P6/mmm YB2(10-11) on I4/mcm Mo5Ge3(110), fit 3; r2SCAN+rVV10; work of separation 3.35 J/m²; shortest distance across 2.24 Å; contact potential -1.33 eV
Fm-3m K2PtCl6(100) on R-3c IrF3(10-11); r2SCAN+rVV10; work of separation 0.919 J/m²; shortest distance across 2.25 Å; interface dipole -2.88 eV